| crystal | case | method | computed E_gap [eV] | lab value |
|---|---|---|---|---|
| high quartz (SiO2) | +0.75% shear strain between [1-100] and [11-20] | r²SCAN | 6.2 | unstrained SiO2 (hexagonal, P3121): band gap = 8.9 eV (direct) |